With r2SCAN+U, we obtain for YAl7Cr8Sb8O48 [Cmm2] an atomic volume of 10 Å3/atom.

With PBEsol, we obtain for the (10-11) face of Na2O2 (sodium oxide) [P-62m, no. 189] a surface energy per unit area of 0.6 J m-2.

With HSE06, we obtain for PtSiS [Pbca, no. 61] a theoretical minimum direct band gap of 2.06 eV and a theoretical band gap in the presence of spin-orbit coupling of 1.89 eV.

Calculations on the (10-14) face of NaAlS2 (sodium aluminum sulfide) [R-3m, no. 166] with r2SCAN yield a surface energy per unit area of 0.3 J m-2.

With r2SCAN+rVV10, we obtain for PbSnTe2 (lead tin telluride) [P4/mmm, no. 123] a magnetic moment per atom of 0.0 Bohr magnetons per atom.

Calculations on HfCoGa [P-62m] with r2SCAN yield a density of 11.27 g/cc, a decomposition energy ΔE_d (compound minus competing phases) of -7 meV per atom, a cohesive energy of 5.16 eV atom⁻¹ and a total DOS at the Fermi energy of 0.58 per eV per atom.

Calculations on the (21-30) face of intermetallic Ca2Pd [P-62m, no. 189] with r2SCAN yield a surface energy per unit area of 0.6 J m-2.

Calculations on the (01-15) face of Ba3ZnO4 (barium zinc oxide) [R-3c, no. 167] with r2SCAN (remark: perhaps lowered by a distortion) yield a surface energy per unit area of 0.7 J m-2.

Calculations on TaNbS3 (tantalum niobium sulfide) [Cm, no. 8] with r2SCAN yield a largest atomic magnetic moment of 1.16 Bohr magnetons, a spontaneous magnetization of 0.13 T and an E(lowest non-FM order) − E(FM) of 2 meV per magnetic atom.

With r2SCAN, we obtain for the (001) face of CsSc4FeIrTe2 [P4/mmm, no. 123] (nonmagnetic calculation) an E_vac − E_F of 1.2 eV.

Calculations on the (0001) face of Nb2S3 (niobium sulfide) [P-31m, no. 162] with PBEsol yield an E_vac − E_F of 6.0 eV.

Calculations on alpha-HfNI with r2SCAN yield a bulk elastic modulus of 32 GPa.

Calculations on the (001) face of CoRhZnTe (cobalt rhodium zinc telluride) [P-4m2, no. 115] with r2SCAN yield an E_vac − E_F of 4.4 eV.

With r2SCAN+rVV10, we obtain for the (102) face of Cd2ZnBeS4 (cadmium zinc beryllium sulfide) [I-4, no. 82] a surface energy per unit area of 0.7 J m-2.

Calculations on the (110) surface of TaGaAs [I4/mmm] with r2SCAN yield a surface energy per unit area of 1.3 J m-2.

With r2SCAN, we obtain for CsKCuPO4 [P21/c] a magnetic moment per atom of 0.0 Bohr magnetons per atom.

With r2SCAN, we obtain for YCu3Ti4O12 (yttrium copper titanium oxide) [Im-3, no. 204] (remark: the magnetic order is undecided) a magnetic moment per atom of 0.1 Bohr magnetons per atom.

Calculations on Ba2Ca2MgSi2N6 [C2/c, no. 15] with r2SCAN yield a density of 4.33 g/cc and a cohesive energy of 4.91 eV atom⁻¹.

Calculations on the (10-12) face of hexagonal Cu3As [P63cm, no. 185] with r2SCAN+rVV10 yield a surface energy per unit area of 0.9 J m-2.

Calculations on the (310) surface of Li4Cu2AlSn2BS10 [P2221] with r2SCAN yield an E_vac − E_VBM of 5.2 eV.

Calculations on the (01-18) face of BaMgNi3O8 (barium magnesium nickel oxide) [R-3m, no. 166] (nonmagnetic calculation) with r2SCAN+U (remark: may be polar) yield a surface energy per unit area of 1.4 J m-2.

Calculations on GdMg7Hg24SbTe31 [R3m, no. 160] with r2SCAN+rVV10 yield a bulk elastic modulus of 38 GPa.

With PBEsol, we obtain for Y2Si2O7 [C2] a Wulff-averaged surface energy of 0.48 J m-2, a surface area fraction of the dominant form on the equilibrium crystal shape of 65 % and a ΔE_f (5 nm particle) of -3.164 eV atom⁻¹.

Calculations on Mg2MoO4 (magnesium molybdenum oxide) [Fd-3m, no. 227] with r2SCAN+U yield a magnetic moment per atom of 0.0 Bohr magnetons per atom.